YMn2Al2C (P4/mmm, #123), neutral missing Mn atom, 24-atom simulation cell by DFT-PBEsol (remark: doubtful) → density of states N(E) averaged over approximately E_F ± 0.4 eV 0.615 states/eV per atom, spin polarisation near the Fermi level -10.83 %, total magnetic moment per cell 3.885 μ_B, largest single-site spin moment (m_max) 1.772 μ_B
FeNi5 (P2/m, #10) by DFT-r2SCAN → cell parameter a 3.507 Å, b lattice parameter 3.513 Å, c-axis length 5.507 Å, crystallographic density D_x 9.018 g cm⁻³, nearest-neighbor distance averaged over all atoms 2.457 Å, mean nearest-neighbour (NN) distance of iron for a coordination number of 12 2.473 Å